Calculated properties

- Br + Ga(C2H5)3 → HBr + Ga(C2H4)(C2H5)2 (abstraction, gas phase): transition-state theory with Eckart tunneling on ωB97M-V//ωB97X-D3(BJ) (remark: the pair may be trapped as a complex) common logarithm of the limiting high-pressure reaction probability per collision at 100 °C -4.4, common logarithm of the limiting high-pressure reaction probability per collision at 200 °C -4.0, common logarithm of the limiting high-pressure reaction probability per collision at 300 °C -3.7, common logarithm of the limiting high-pressure reaction probability per collision at 400 °C -3.5
- gas-phase dissociative ionization e⁻ + ScCp2(SH) → ScCp2 + SH⁺ + 2 e⁻: ωB97M-V//ωB97X-D3(BJ) (remark: not checked against measurements) 0 K thermochemical threshold energy 14.17 eV
- Si(110) surface with each topmost Si atom bonded to one H atom, etch step (*Si)(*SiH)2Si(OCH3) + HCl(g) → (*Si)(*SiH)SiCl(OCH3) + *SiH2 (HCl breaking the Si-Si chain bond), in-plane cell area of 1.25 nm²: r2SCAN+rVV10 (remark: this method missed its lab check on barriers) activation energy from the adsorbed state 1.56 eV, transition state energy ETS referenced to the free reactants 1.32 eV, energy barrier for the reverse reaction 1.07 eV, overall activation energy (maximum energy increase from any state to any subsequent state) 1.56 eV
- Os2Al3 [I4/mmm], free-standing [100] NW (diameter 0.47 nm), Al2Os2 per period, 4 atoms in total: RPBE on rescaled r2SCAN geometries (remark: not checked against measurements; the relaxation wasn't fully converged) per-atom excess energy E_exc vs. bulk (0 K, extra atoms vs. Os metal) 1.937 eV/atom, E_excess/A_nominal at 0 K (surplus atoms vs. metallic Os) 2.62 J/m^2
- amorphous gallium zinc oxide with an atomic Ga:Zn ratio of 1:5, O atom (bonded to 1 Ga and 3 Zn; 2.55 Å from the defect) (the lower in coupling of 2 such) at an O vacancy with one H 2.4 Å away (charge -1; as H on metal; the missing O was bonded to 4 Zn; the metals nearest to the vacant site are Zn at 1.6 Å, Zn at 1.6 Å, Zn at 1.8 Å, Zn at 2.3 Å and Zn at 3.2 Å): r2SCAN (remark: such values missed their lab check; a learned potential made the glass; the structure isn't a minimum in HSE06; it may ionize in a larger cell; metals trap two of the electrons, and in HSE06 such forms are almost never as stable as charge +1) oxygen-17 quadrupolar coupling C_Q 2.63 MHz, asymmetry parameter η of the electric field gradient tensor 0.33
- β-Si3N4 [P63/m], interstitial Li, charge +1: HSE06 (partly with r2SCAN force constants) + T-matrix (remark: not checked against measurements; the defect's scattering is probably a little low; a charged defect's resonance can depend on the cell's size; this method makes the pure crystal's conductivity far too high; rough, as an atom is too loosely held to be harmonic) first (lowest) phonon-scattering resonance frequency, from phase shifts, whether sharp or broad 3.0 THz
- c-indium sesquioxide, Mg(In)–N(O) center, charge +2, C1 symmetry, local vibrational mode: the highest of 2, mainly a stretch of O-N: r2SCAN (remark: its lab check passed, but had no case like this) harmonic wavenumber ν̃ 1401 cm⁻¹, harmonic wavenumber after ¹⁴N → ¹⁵N isotopic substitution at the defect N atom 1376 cm⁻¹, harmonic wavenumber after ¹⁶O → ¹⁸O isotopic substitution of one oxygen atom 1.26 Å from the defect's nitrogen 1365 cm⁻¹
- corundum-type gallia, Li(Ga) defect: DD-RSH-CAM (remark: a further charge may be stable) highest stable defect charge state 3 e, lowest stable defect charge state -2 e
- zinc-blende carborundum, Ni(Si) defect, 3C polytype, charge 0, spin 1, about Cs symmetry, nucleus: Si with 4 C at 1.88 to 1.90 Å, 3.09 Å from the atom with the most spin: HSE06 spin density integrated over the atom's Voronoi cell 0.003 electrons, l = 0 projected spin population in the atom's PAW sphere 0.002 electrons, p contribution to the site's PAW-sphere spin magnetisation 0.003 electrons, d-projected spin magnetization within the atom's PAW sphere -0.002 electrons
- dissociation of adsorbed WCl6 into adsorbed WCl5 and Cl on H-covered, Si-terminated tetragonal WSi2(112) (7.2 H nm⁻²), A = 1.24 nm²: harmonic transition-state theory on optB88-vdW//rev-vdW-DF2 (remark: the same calculation in rev-vdW-DF2 missed its lab check on clean surfaces' barriers; the layer rearranges into a higher form than its reference, and a lower one may exist; any barrier to entering the layer is left out; no saddle, and the path may rise further; may be too fast, as any rise to the separated fragments isn't counted) base-10 logarithm of the reaction probability per incident gas molecule at 300 °C, if not blocked by the layer 0.0
- ClF3/In0.5Ga0.5As(110) adsorption system with a bare substrate, coverage 0.69 per nm², reacted: split into Cl (on As and In), F (on Ga), F (on In) and F (on Ga and In), 3 Cl-F bonds opened: HSE06-D3//r2SCAN+rVV10 (remark: the same calculation in r2SCAN+rVV10 missed its lab check; the alloy is an ordered stand-in; other products may be lower) reactive adsorption energy from the gas (negative if exothermic) -8.75 eV
- tetragonal (P42/nmc) HfO2 doped with 6.25 at.% Sn (cation basis), εxx = εyy = 0% referred to the polar phase's (001) plane, this phase's own lowest-energy orientation, one SQS realization, Hf30Sn2O64: r2SCAN (remark: the same calculation in r2SCAN+rVV10 missed its lab check; the tetragonal cell is distorted, and is tetragonal only on average) energy relative to the polar orthorhombic Pca2_1 film 67.1 meV per formula unit
- amorphous In-Ga oxide (In:Ga = 1:2), In atom (bonded to 5 O; 3.85 Å from the defect) at interstitial H (charge -1; as a hydroxyl; nearest metals Ga at 2.5 Å, Ga at 2.6 Å, In at 2.7 Å, In at 3.2 Å and Ga at 3.2 Å): LAK on r2SCAN geometries (remark: such values missed their lab check, which had only other elements; a learned potential made the glass; metals trap two of the electrons, and in HSE06 such forms are almost never as stable as charge +1; the sign means little, as η is near 1) indium-115 quadrupolar coupling C_Q -106 MHz
- zinc-blende GaP [F-43m], vacancy of P next to interstitial H, charge +2, atom: Ga with 1 H at 1.63 Å and 3 P at 2.36 Å, 1.6 Å from the defect: HSE06 ΔSCF on r2SCAN geometries (remark: such values missed their lab check, which had only other elements; one k-point can split like atoms by about 0.3 eV) ΔBE(Ga 2p) vs. defect-free bulk 0.49 eV
- α-aluminium oxide, Si(Al)–Zr(Al) center, charge +1, spin 1/2, about C1 symmetry, nucleus: O with 3 Al at 1.84 to 1.93 Å and 1 Zr at 2.09 Å, 2.09 Å from the atom with the most spin: PBEsol on HSE06 geometries (remark: this charge is never the stable one) ¹⁷O hyperfine coupling (Axx + Ayy + Azz)/3 -1.22 MHz, anisotropic ¹⁷O hyperfine coupling constant b (A∥ = a + 2b) -4.82 MHz, ¹⁷O quadrupole coupling constant -2.53 MHz, spin density integrated over the atom's Voronoi cell 0.057 electrons
- ordered Hf0.5Zr0.5O2 [Pc], Ta(Hf) defect, polar orthorhombic phase, Hf and Zr in alternate (001) planes, charge -1, spin 1, about C1 symmetry, nucleus: Hf with 7 O at 2.05 to 2.27 Å, 3.53 Å from the atom with the most spin: PBEsol on HSE06 geometries (remark: hardly checked against measurements for such a metal; the isotropic part lacks core polarization) Hf-177 isotropic HFCC 5.63 MHz, ¹⁷⁷Hf anisotropic hyperfine parameter b (A∥ = a + 2b) 0.27 MHz
- Ti solute at the CSL-matched Cu(111)‖Mo(110) interface, 1 solute per 1.11 nm², 10:8 surface unit cell match, twist angle 5.3°, Mo strain 0.3% and -1.7%: r2SCAN (remark: not checked against measurements; an idealized interface, with no sites tried inside the Mo; the conductor would break within itself first) surface segregation energy of the solute at the Mo fracture surface relative to a substitutional site in bulk Cu (negative = favorable) 0.00 eV
- magnesium monoxide, Sn(Mg) defect, net spin moment: 0 μB for charge +2, 1 μB for charge +1: r2SCAN (remark: one charge is never the lowest (negative U); this method missed its lab check) (2+/1+) CTL above the VBM 3.82 eV, (2+/1+) CTL below the CBM 1.87 eV
- [AsO3(C6H5O2)]2- (solvent: water), tetrahedral, singlet, ligand bound by 1 phenolic O, protonated at phenolic O; ligand, in any protonation state: catecholate: B3LYP-D4/C-PCM with no outer waters harmonic frequency of the highest-energy normal mode 3200 cm⁻¹
- oxygen vacancy (V_O) in the vicinity of the β-Ga2O3(010)/amorphous SiO2 interface, 2-coordinated site (all Si) in amorphous SiO2, 3.1 Å away from interface 1: HISS (remark: one site in one model; a metastable level in HSE06; a nearby site is lower; a lower state of another sort isn't counted; the same calculation in HSE06 missed its lab check) E(+2/+1) − EV(β-Ga2O3) 3.77 eV, E(+1/0) − EV(β-Ga2O3) 1.73 eV
- gaseous SiF3(NiPr2), name: (diisopropylamino)trifluorosilane: binary-encounter-Bethe (BEB) theory on Hartree-Fock orbitals with an ωB97M-V threshold (remark: this method missed its lab check) total electron ionization (EI) cross-section maximum 21.4 Å²
- niobium(III) nitride [Fm-3m], stretched along [100] with all other stress components relaxed to a constant 4 GPa hydrostatic pressure, stress and strain in excess of their hydrostatic values: RPBE (remark: in r2SCAN the structure is unstable, or nearly so, even before it's strained) true tensile stress at 1% strain 5.80 GPa, true tensile stress at 2.5% strain 12.7 GPa, true tensile stress at 5% strain 20.8 GPa, true tensile stress at 7.5% strain 25.1 GPa, true tensile stress at 10% strain 27.6 GPa, true tensile stress at 12.5% strain 28.2 GPa
- BN [F-43m], vacancy of B next to interstitial H, charge -1, C1 but nearly C3v symmetry, local vibrational mode: the highest of 2, mainly a stretch of N-H: r2SCAN (remark: the neighbours' giving way would lower it by roughly 2%) 1D anharmonic fundamental frequency along this mode 2795 cm⁻¹, anharmonic wavenumber of the first overtone 5314 cm⁻¹, anharmonically corrected fundamental band position after H-to-D exchange 2097 cm⁻¹, anharmonic isotopic frequency ratio ν_H/νD 1.333, anharmonic frequency shift relative to the harmonic value -8.1 %
- substrate-free ZrO2 film with a thickness of 6 cation layers, cut parallel to the (001) plane of the polar Pca21 crystal, polar axis along c, under -1.5% biaxial strain, clean surfaces labeled by the as-cut polarization: PBEsol on r2SCAN+rVV10 geometries (remark: not checked against measurements; the film left that phase as it relaxed, and what it became depends on the search) surface excess energy per unit area, averaged over both sides and referenced to the equally strained crystal 1.333 J/m^2
- amorphous SiO2 with 4.1 OH per nm², surface O atom (bonded to Si, and to Si of the adsorbate; 0.4 Å below the adsorbate-free surface's top heavy atom) beside the adsorbed product of the step O-SiH2(NEt2)* → O-SiH2(NHEt)* + CH2=CH2 (earlier: SiH2(NEt2)2 binds at O-H and loses NEt2 as HNEt2), coverage 0.69 per nm²: r2SCAN+rVV10 (remark: one small patch, and a learned potential made the glass; the surface is metastable, as it has a lower form; the product may have lower forms) bond length d(O-Si) 1.61 Å, O–Si(ads) bond length 1.63 Å
- amorphous La2Si2O7, reaction Si-O + NH3 → Si-NH2 + H-O of one molecule with one Si-O bond, at one 1.63 Å bond picked for a low transition state, with the attacked Si bonded to 4 O, and the leaving O to 1 Si and 2 La at angles of 100° and 130° to the bond: r2SCAN+rVV10 (remark: a learned potential made the glass; other bonds change too; includes a lasting rearrangement of the glass) zero-point contribution to the precursor-state energy (referenced to the gas-phase molecule and pristine glass) 0.10 eV, ZPE-corrected minus uncorrected reaction energy (both measured from the free gas and the empty glass) 0.10 eV
- the gas-phase dissociative ionization e⁻ + YCl3(PMe3) → YCl3⁺ + PMe3 + 2 e⁻: PBE0-D3(BJ)//ωB97X-D3(BJ) (remark: not checked against measurements) 0 K thermochemical threshold energy 11.95 eV
- amorphous SiOₓ with x = 1.75 (modelled as Si40O70), reaction Si-O + HCl → Si-Cl + H-O of one molecule with one Si-O bond, at one 1.62 Å bond picked as typical, with the attacked Si bonded to 3 O and 1 Si, and the leaving O to 2 Si at an angle of 156° to the bond: r2SCAN+rVV10 (remark: this method missed its lab check on reaction energies; the glass is a bond-switching model) E(product) − E(empty glass) − E(free molecule) 0.98 eV
- InAlP2 in the P-4m2 structure with 6.25% substitution of In by C (6.8×10²⁰ cm⁻³), ordered alloy host, neutral dopants in a periodic supercell, lattice fixed at undoped r2SCAN values, Cs site, without spin-orbit coupling: TASK on r2SCAN geometries (remark: not checked against measurements; another form is close in energy, and other methods may prefer it) calculated minority-channel C p gap-level centroid, E − E_VBM 1.67 eV, calculated lower edge of the minority-spin C p in-gap level relative to the valence band maximum 1.63 eV, calculated top of the minority-spin C p level in the gap above the valence band edge 1.71 eV, percent occupancy of the minority-spin C p level in the forbidden gap 0.0 %, C site projection of the spin-minority C p-derived gap state 37 %
- a single Fe adatom on Pt(100): transition-state theory on r2SCAN+rVV10 (remark: this method missed its lab check on barriers) surface-diffusion hop rate per path, lowest-barrier direction, 25 °C 5.8e-10 s⁻¹, surface-diffusion hop rate per path, lowest-barrier direction, 100 °C 1.4e-05 s⁻¹, surface-diffusion hop rate per path, lowest-barrier direction, 250 °C 1.5 s⁻¹, surface-diffusion hop rate per path, lowest-barrier direction, 400 °C 900 s⁻¹
- Al diffusion along the Σ5 (310)[001] symmetric tilt grain boundary in fcc Rh: RPBE (remark: the same calculation in r2SCAN missed its lab check) diffusion activation energy along [1-30], including any defect formation 2.03 eV
- the gas-phase dissociative ionization e⁻ + SeH(SMe) → SeH + SMe⁺ (rearranged) + 2 e⁻: r2SCAN-D4//ωB97X-D3(BJ) (remark: not checked against measurements) 0 K thermochemical threshold energy 10.30 eV